First-principles data

Compound & Symmetry & System & Theory & Remark & Result \\
\hline
zinc-blende Si$_{0.5}$Ge$_{0.5}$ & - & ($\mathrm{B_{Si}}$ + $\mathrm{V_{Si}}$) complex, an ordered alloy, charge 0, Cs symmetry, local vibrational mode: the 2nd highest of 3 & PBEsol at r2SCAN's lattice & the cell may be too small; may depend on the cell's size and k-points & harmonic wavenumber 553 cm-1 \\
adsorbate-free Mo(110) & - & band of the C-O stretch of O bonded to C and two Mo (the lower in wavenumber of 2 such; one mode per cell) at the reacting site after the step W(CO)6 → W(CO)5* + CO*, lateral cell size 1.1 nm² & PBEsol & such values missed their lab check in r2SCAN+rVV10; the product may have lower forms & harmonic wavenumber 1078 cm-1 \\
monoclinic ZrO2 & P21/c & C on O's site next to Ga on Zr's site, charge +3, at a 3-fold site of O, C1 symmetry, local vibrational mode: the 2nd highest of 3 & PBEsol at r2SCAN's lattice & its lab check passed, but had no case like this & harmonic wavenumber 1399 cm-1 \\
adsorbate-free Ir(111) & - & band of the C-C stretch of CH bonded to two C and Ir (mixed with the skeletal bend at Ir bonded to two C and 9 Ir; the 3rd highest in wavenumber of 3 such; one mode per cell) at the reacting site after the step RuCp2 → Ru(C5H5)* + C5H5*, lateral cell size 1.0 nm² & r2SCAN+rVV10 & such values missed their lab check in r2SCAN+rVV10; the product may have lower forms & harmonic wavenumber 980 cm-1; harmonic wavenumber with D in place of H 945 cm-1 \\